Calculated properties

Formula	Space group	System	Theory	Remark	ΔEf [eV/atom]	lab value
rhombohedral Co3PdSi4	R3	-	PBEsol	-	-0.61	-
rhombohedral Pb3Sn2S2Se3	R3m	-	MACE-MPA-0 (machine-learned potential)	-	-0.50	-
orthorhombic AgCuAl2	Pmm2	-	MACE-MPA-0 (machine-learned potential)	-	-0.06	-
hexagonal Hf3Pt	P63/mmc	-	LDA	-	-0.42	-
scotlandite (PbSO3)	-	-	PBEsol	-	-1.36	PbSO3 (phase not stated): formation enthalpy -669.9 kJ/mol (298 K)
Au3Ag2Cu2Al2	P3m1	-	PBEsol	-	-0.17	-
In2GaSb3	Cm	-	PBE	-	-0.11	-
SnGeSiO6	P2	-	PBEsol	doubtful: it includes the strain energy of another functional's geometry	-1.75	-
MoS2	-	free-standing 2D crystal	LDA	-	-1.06	-
monoclinic HfNbO4	Pc	-	MACE-MPA-0 (machine-learned potential)	-	-3.09	-
hexagonal K5LiSe3	P-62m	-	PBE	-	-1.01	-
hexagonal MnCo	P-6m2	-	PBEsol	-	-0.03	-